interstitial H in amorphous InGaZnO4 (cooled at 3 K/ps), 168-atom sample no. 8
functional: DD-PBE0 + transition-state theory with r2SCAN prefactors
remark: a learned potential made the glass; the activation energy is too high, to judge by measurements
log10 of the defect's diffusivity in cm²/s (charge +1, at 100 °C): -19.0
log10 of the defect's diffusivity in cm²/s (charge +1, at 200 °C): -15.3
log10 of the defect's diffusivity in cm²/s (charge +1, at 300 °C): -12.9
log10 of the defect's diffusivity in cm²/s (charge +1, at 400 °C): -11.3